DFT results

| Compound | System | Theory | Remark | Result |
|---|---|---|---|---|
| Ru(C5H5)2 adsorbed on the clean Ni(111) surface | undissociated, 1.20 molecules/nm² | rev-vdW-DF2 | the same calculation in r2SCAN+rVV10 missed its lab check; partly dissociated, with a bond stretched by over 18%; at best metastable, as a reacted form is lower in r2SCAN+rVV10 | adsorption energy E_ads (negative = exothermic) -1.25 eV |
| SiCl₄/Si-terminated Mo₃Si(110) with an I precoverage of 5.9 nm⁻² | slab area 1.35 × 10⁻¹⁴ cm² per cell | r2SCAN+rVV10//rev-vdW-DF2 | the same calculation in rev-vdW-DF2 missed its lab check on clean surfaces | E_ads (negative if bound) -0.34 eV; adsorption energy relative to that on the clean surface (positive = destabilized) 0.13 eV |
| O₃ adsorbed on Rh(111) already carrying 3.0 PF₃ adsorbates per square nanometre | slab area 1.01 × 10⁻¹⁴ cm² per cell | RPBE//rev-vdW-DF2 | the same calculation in rev-vdW-DF2 missed its lab check on clean surfaces; an adsorbed state may be short-lived; only a state on top of the layer, and a chemisorbed one may have been missed; it may split as it lands | E_ads (negative if bound) 0.01 eV |
| Ir(hfac)(CO)2 adsorbed on Ir(111) precovered with 1.2 hfac per nm² | 1.61 nm² cell, hfac: hexafluoroacetylacetonate | RPBE//rev-vdW-DF2 | the same calculation in rev-vdW-DF2 missed its lab check on clean surfaces | E_ads (negative if bound) -0.49 eV; adsorption energy relative to that on the clean surface (positive = destabilized) -0.42 eV |
| Ti(NMe2)4 adsorbed on bare hexagonal La2O3(0001) | undissociated, 0.83 molecules/nm² | r2SCAN+rVV10 | not checked against measurements | adsorption energy E_ads (negative = exothermic) -2.05 eV |
| Sc(Me-amd)Cp2 adsorbed on Al/Sc-terminated Al3Sc(111) precovered with 15.3 Al per nm² | 2.03 nm² cell, Me-amd: N,N'-dimethylacetamidinate | r2SCAN+rVV10//rev-vdW-DF2 | the same calculation in rev-vdW-DF2 missed its lab check on clean surfaces; the surface itself rearranges; the layer rearranges into a higher form than its reference, and a lower one may exist | E_ads (negative if bound) -0.81 eV |
| B₂H₆ adsorbed at the bare (111) facet of Cu₂O | undissociated, 0.81 molecules/nm² | rev-vdW-DF2//r2SCAN+rVV10 | not checked against measurements; at best metastable, as a reacted form is lower in r2SCAN+rVV10 | adsorption energy E_ads (negative = exothermic) -0.66 eV |
| Zr(NMe2)4 adsorbed on 4H-SiC(0001), with one H on each top Si atom | undissociated, 1.02 molecules/nm² | RPBE-D3//r2SCAN+rVV10 | not checked against measurements | adsorption energy E_ads (negative = exothermic) -0.69 eV |
| SiMe3Cl adsorbed on GaN(10-10), with one OH on each top Ga and one H on each top N | coverage 1.01 per nm², intact | ωB97M-V//r2SCAN+rVV10 | not checked against measurements; at best metastable, as a reacted form is lower in r2SCAN+rVV10 | adsorption energy E_ads (negative = exothermic) -0.58 eV |
| Si(OEt)4 adsorbed on fluorinated rutile TiO2(110), with 5.2 terminal F and 5.2 bridging F per nm² | coverage 0.87 per nm², intact | ωB97M-V//r2SCAN+rVV10 | not checked against measurements; depends on the slab's thickness; the surface is metastable, as it has a lower form; a bond of the surface opens | adsorption energy E_ads (negative = exothermic) -1.79 eV |
| Al(CH3CH(CH2)CH3)2(MeCp) adsorbed on Al-terminated D023-ZrAl3(110) | - | optB88-vdW//rev-vdW-DF2 | the same calculation in rev-vdW-DF2 missed its lab check | E_ads (negative if bound) -1.42 eV; formation energy (reference species: Al(s), CH₄(g), H₂(g)) 9.78 eV |
| pyridine adsorbed on fluorinated α-Al2O3(0001), with 5.1 terminal F and 5.1 bridging F per nm² | undissociated, 0.73 molecules/nm² | ωB97M-V//r2SCAN+rVV10 | not checked against measurements; a bond of the surface opens | adsorption energy E_ads (negative = exothermic) -1.93 eV |